DFT results

PET-MAD-S 1.6 (machine-learned potential) predicts that hcp K has a structural energy difference ΔE relative to the bcc phase of 0.49 meV atom⁻¹.

WC gives cubic Fe (space group Fm-3m, no. 225) (remark: doubtful: it includes the strain energy of another functional's geometry) a structural energy difference ΔE relative to the bcc phase of 49.48 meV atom⁻¹.

GGA-PBE gives hcp Ni (space group P63/mmc) (remark: doubtful: it includes the strain energy of another functional's geometry) a structural energy difference ΔE relative to the bcc phase of -72.68 meV atom⁻¹.

GGA-PBE predicts that cubic Zr (space group Fm-3m, no. 225) (remark: doubtful: it includes the strain energy of another functional's geometry) has a structural energy difference ΔE relative to the bcc phase of -44.91 meV atom⁻¹.